DFT results

Q: What does optB88-vdW//rev-vdW-DF2 give for the elementary step PH$_2$* + * → PH* + H* on tetragonal MoSi$_2$(112) with Si termination (remark: not checked against measurements)?
A: The surface reaction energy ΔE, each adsorbate in its own cell is -0.43 eV.

Q: What does rev-vdW-DF2 give for the reaction CHCH(CH)O* → CHCH(C)O* + H* on Ir(211) (remark: not checked against measurements)?
A: The surface reaction energy ΔE, each adsorbate in its own cell is -0.04 eV.

Q: What does LDA on r2SCAN+rVV10 geometries give for the Nb_Li defect at the (11$\bar{2}$0) 180° domain wall in R3c LiTaO$_3$ (Y wall, defect charge +4, fractional position (0.25, 0.25, 0.25) in the non-polar parent's rhombohedral cell, areal density one defect per 81 Å²) (remark: not checked against measurements)?
A: The domain-wall propagation barrier in the absence of the defect, at equal wall area is 0.126 eV.

Task: estimate the scalar-relativistic LDA result for an isolated neutral Zn–Ta atom pair (lowest electronic state found, head-on collision, vs. center-of-mass energy) (remark: not checked against measurements).
Answer: closest-approach distance at 300 eV 0.867 angstrom, closest-approach distance at 1000 eV 0.652 angstrom and closest-approach distance at 3000 eV 0.4779 angstrom

Q: What does PBE0-D3(BJ) on r2SCAN+rVV10 geometries give for the reaction Hf-O + H2 → Hf-H + H-O of one molecule with one Hf-O bond in amorphous HfO$_2$ network (local geometry of one site selected for a low transition state: Hf–O 1.92 Å, Hf–O–Hf 113°, 7 O nearest neighbours at the attacked Hf, 2 Hf at the leaving O) (remark: a learned potential made the glass; the attacked bond doesn't fully break)?
A: The calculated band gap E$_g$ of the simulation cell (Γ point, product) is 6.22 eV.

Q: What does HSE give for Be-doped m-HfO$_2$ (P21/c), 6.25 cat% Be, with 3.12% compensating O vacancies (σ = 0, single SQS configuration, Hf$_{30}$Be$_2$O$_{62}$) (remark: not checked against measurements)?
A: The average high-frequency dielectric constant ε$_∞$ is 4.11.

Task: estimate the rev-vdW-DF2 result for the surface reaction SiI$_3$N(C(CH$_3$)(NCH$_3$))(CH$_3$)(ads) → SiI$_2$N(C(CH$_3$)(NCH$_3$))(CH$_3$)(ads) + I(ads) on IrSi(011) with Si termination (lattice parameters b < a < c) (remark: not checked against measurements; a lower, chelated state may have been missed).
Answer: surface reaction energy ΔE, each adsorbate in its own cell -2.36 eV

Task: estimate the binary-encounter-Bethe (BEB) theory on Hartree-Fock orbitals with an ωB97M-V threshold result for gaseous Sb(CF3)3 (name: tris(trifluoromethyl)antimony) (remark: not checked against measurements).
Answer: total ionization cross section at an incident electron energy of 12 eV 0.148 Å², total ionization cross section at an incident electron energy of 15 eV 0.633 Å², total ionization cross section at an incident electron energy of 20 eV 1.79 Å², total ionization cross section at an incident electron energy of 30 eV 6.08 Å², total ionization cross section at an incident electron energy of 50 eV 11.5 Å² and total ionization cross section at an incident electron energy of 70 eV 13.9 Å²